First-principles data

Calculations on Bᵢ in zinc-blende GaAs (F-43m) (1×10²⁰ cm⁻³ of defects in the -1 charge state, neglecting phonon-carrier scattering) with PBEsol (partly with r2SCAN force constants) + T-matrix and Boltzmann transport (remark: the same calculation in r2SCAN missed its lab check on dopants that give free carriers; the defect's scattering is probably a little low; from a small supercell, whose images affect the defect strongly) yield a mean phonon-defect scattering rate at 0.5 THz (force-constant perturbation only) of 0.36 ns⁻¹, a mean phonon-defect scattering rate at 1 THz (force-constant perturbation only) of 11 ns⁻¹, a mean phonon-defect scattering rate at 1.5 THz (force-constant perturbation only) of 92 ns⁻¹, a mean phonon-defect scattering rate at 2 THz (force-constant perturbation only) of 100 ns⁻¹, a mean phonon-defect scattering rate at 3 THz (force-constant perturbation only) of 110 ns⁻¹ and a mean phonon-defect scattering rate at 4 THz (force-constant perturbation only) of 50 ns⁻¹.

Calculations on an O atom (neighbours In at 2.06 Å (which has 5 O), In at 2.09 Å (6 O), In at 2.09 Å (6 O); 2.95 Å from the defect) at an O vacancy (charge 0; the missing O was bonded to 4 In; nearest metals In at 1.7 Å, In at 2.0 Å, In at 2.5 Å, In at 2.9 Å and Zn at 3.7 Å) in amorphous mixed oxide of indium, gallium and zinc in the atomic proportions 10:1:1 (1 eV smearing, energy calibration from the experimental ZnO peak position) with LAK with a full core hole on r2SCAN geometries (remark: not checked against measurements; a learned potential made the glass) yield an oxygen K-edge photoabsorption cross section at peak 1 of 3 of 0.88 Mb, a X-ray absorption cross-section σ at the 2nd of 3 O K-edge peaks of 0.81 Mb and an absolute height of the 3rd of 3 oxygen K-edge absorption peaks of 0.45 Mb.

Calculations on Tiᵢ in bixbyite La₂O₃ (using elemental reference phases for the atomic chemical potentials) with r2SCAN with HSE06 band edges (remark: a lower state may be missing; an unsure finite-size correction; not checked against measurements) yield a formation energy (EF = Eg/2) of -2.07 eV and a favoured charge state with the Fermi energy at the middle of the band gap of 4 e.

Calculations on an O atom (bonded to 4 Zn; 3.59 Å from the defect) at interstitial H (charge -1; as a hydroxyl; nearest metals Zn at 2.5 Å, Zn at 2.6 Å, Zn at 2.7 Å, Zn at 2.7 Å and In at 2.9 Å) in amorphous In-Zn oxide (In:Zn = 1:3) with r2SCAN (remark: not checked against measurements; a learned potential made the glass; it may ionize in a larger cell; metals trap two of the electrons, and in HSE06 such forms are almost never as stable as charge +1; includes a lasting rearrangement of the glass; without the cell's charged background, about 0.2 eV higher per unit of positive charge; with the core hole its sign may differ) yield an O 1s binding energy shift in the initial-state approximation, relative to the O mean in the pristine film of 0.04 eV and a defect-induced initial-state shift in the O 1s binding energy of the same atom of 0.02 eV.

With B3LYP-D4/C-PCM with no outer waters, we obtain for [NiF₄(H₂O)₂]⁻ in aqueous solution (octahedrally coordinated, doublet spin state) a harmonic frequency of the highest-energy normal mode of 3817 cm⁻¹.

With LC-ωPBE-D3(BJ)/SMD//B3LYP-D4, we obtain for the wet-etch step in which HF in water breaks the Si-C bond of the SiC or SiCO model cluster Si(OH)₃-CH₂Si(OH)₃ (associative attack at 1 molar etchant, with 3 more water molecules included explicitly) (remark: this method missed its lab check; the change with temperature is unreliable) a lg(k/s⁻¹) per bond from Eyring theory at 80 °C and c(etchant) = 1 mol/L of -12.6.

With rev-vdW-DF2 with HSE06 band edges, we obtain for Sb_In in ordered In₀.₅Al₀.₅P (P-4m2) (using elemental reference phases for the atomic chemical potentials) (remark: not checked against measurements) a formation energy (EF = Eg/2) of 2.05 eV and a favoured charge state with the Fermi energy at the middle of the band gap of 1 e.

With HSE06, we obtain for a Si_Hf-W_Hf pair in ordered Hf₀.₅Zr₀.₅O₂ (Pc) (polar orthorhombic phase, Hf and Zr in alternate (001) planes, charge +1, spin 1/2, about C1 symmetry, nucleus: Hf with 7 O at 2.02 to 2.29 Å, 3.75 Å from the atom with the most spin) an integrated spin magnetization in the atom's Voronoi volume of 0.003 electrons and a d-projected spin magnetization within the atom's PAW sphere of 0.003 electrons.